First-principles data

formula  case  functional  remark  integrated IR absorption intensity per cell, summed over both in-plane polarisations [km/mol]
α-cristobalite SiO2(101) slab bearing 4.9 single silanols (≡Si-OH) per square nanometer of surface  band of the C-H stretch of CH2 bonded to C and N (the higher in wavenumber of 2 such; one mode per cell) at the reacting site before the step O-Hf(NEtMe)(OH)2* + H2O → O-Hf(OH)3* + HNEtMe (earlier: Hf(NEtMe)4 binds at O-H and loses NEtMe as HNEtMe, then H2O replaces the grafted group's NEtMe with OH, releasing HNEtMe (twice)), in-plane cell area of 1.6 nm²  GGA-PBEsol  not checked against measurements; rough, from few k-points  11